First-principles data

Task: estimate the optB88-vdW result for Ba4HfO12Sn2Zr [#139].
Answer: m_e* 0.30 m₀

Q: What does vdW-DF give for a (11-20) slab of AgAl2Cu [#160] (8.6 Å film)?
A: The near-Fermi-level density of states (DOS, window half-width ≈ 0.2 eV) is 0.363 states/eV per atom.

Task: estimate the PBEsol+D3 result for demicheleite-(Br) (BiSBr) [Pnma].
Answer: calculated widest gap in the density of states around E_F 1.813 eV and calculated energy of the lowest unoccupied state relative to the highest occupied state 1.813 eV
When it is measured, the band gap is 1.88 eV (SbSI type).

Task: estimate the LDA result for a (110) slab of LiMgSn [#216] (6.7 Å film) (remark: doubtful: it includes the strain energy of another functional's geometry).
Answer: surface energy per unit area 0.72 J/m²

Task: estimate the PBEsol result for a (001) slab of rutile-type O2W (9.3 Å film).
Answer: surface energy per unit area 1.81 J/m²

Task: estimate the PBE result for a neutral Ti-on-Ba antisite in tetragonal BaTiO3 [P4mm] (40-atom cell) (remark: doubtful: the moment doesn't fit the electron count, so bands are partly filled on this k-mesh).
Answer: net μ_spin per cell 0.919 μ_B and largest single-site spin moment (m_max) 0.690 μ_B

Q: What does PBEsol give for In substituting for Sn in SnGe2Se2Te [P3m1] (1 in 4)?
A: The ΔE_sub is 0.13 eV.

Q: What does optB86b-vdW give for Ag6GaSn [#187] (remark: doubtful: it includes the strain energy of another functional's geometry)?
A: The formation energy per atom is -0.02 eV/atom.